Computed values

Q: What does MACE-MPA-0 (machine-learned potential) give for ScIrSn intermetallic (space group No. 216)?
A: The lowest optical-branch frequency at the BZ center (negative for an imaginary mode) is 121.1 cm⁻¹.

Task: estimate the HSE06 result for the nickel silicide NiSi (space group No. 59) (applied [001]–[010] shear of +2.25%).
Answer: lowest optical-branch frequency at the BZ center (negative for an imaginary mode) 188.0 cm⁻¹

Task: estimate the LDA result for AlGa₂InSb₂As₂ (space group No. 8).
Answer: lowest optical-branch frequency at the BZ center (negative for an imaginary mode) 45.25 cm⁻¹

Q: What does PBEsol give for the potassium sodium indium iodide K₂NaInI₄ (space group No. 10) (uniaxial strain ∥ [010]: +0.75%)?
A: The lowest optical-branch frequency at the BZ center (negative for an imaginary mode) is 25.37 cm⁻¹, the orientationally averaged electronic relative permittivity ε_r,∞ is 3.832 and the directionally averaged long-wavelength refractive index is 1.958.

Task: estimate the PET-MAD-S 1.6 (machine-learned potential) result for Sn₂Zn₂As₃Sb (space group No. 5) (-0.8% biaxial strain parallel to (001)).
Answer: lowest optical-branch frequency at the BZ center (negative for an imaginary mode) 65.22 cm⁻¹

Q: What does r2SCAN give for Ag3NbS2TeSe (space group Cm) (+2% biaxial strain in the (001) plane)?
A: The lowest optical-branch frequency at the BZ center (negative for an imaginary mode) is 40.20 cm⁻¹, the orientationally averaged electronic relative permittivity ε_r,∞ is 5.246 and the directionally averaged long-wavelength refractive index is 2.291.

Task: estimate the HSE06 result for BeAg2SiTe4 (space group I-42m).
Answer: lowest optical-branch frequency at the BZ center (negative for an imaginary mode) 48.55 cm⁻¹

Task: estimate the HSE12s+SOC result for K2Ag2TiS4 (space group C222).
Answer: lowest optical-branch frequency at the BZ center (negative for an imaginary mode) 11.45 cm⁻¹

Task: estimate the PET-OMat-S (machine-learned potential) result for D022 Ni₃Nb (+2% uniaxial deformation along [001], cell otherwise fixed).
Answer: lowest optical-branch frequency at the BZ center (negative for an imaginary mode) 159.4 cm⁻¹

Task: estimate the PBEsol result for CaBe5As4 (space group P-3m1).
Answer: lowest optical-branch frequency at the BZ center (negative for an imaginary mode) -125.2 cm⁻¹

Task: estimate the r2SCAN result for BaCuInSi2 (space group I-4m2) (on the lattice of BaCuAlSi2).
Answer: lowest optical-branch frequency at the BZ center (negative for an imaginary mode) 43.56 cm⁻¹

Q: What does PET-OMat-S (machine-learned potential) give for Ir₂CuGa intermetallic (space group No. 225) (cell parameters taken from Ir₂CuAl)?
A: The lowest optical-branch frequency at the BZ center (negative for an imaginary mode) is 118.6 cm⁻¹.